Computed values

Calculations on KNa2VO4 (I-42m) with HSE06 yield a volume of 15.3 Å³/atom.
With r²SCAN, we obtain for MgBeZn4S6 (Cm) ([100] axis strained uniaxially by -1%) a volume of 19.0 Å³/atom.
Calculations on IrPt4Ni3 (I4/mmm) with MACE-MPA-0 (machine-learned potential) yield a volume of 13.9 Å³/atom.
With rVV10, we obtain for UAu4Al (F-43m) a volume of 21.0 Å³/atom.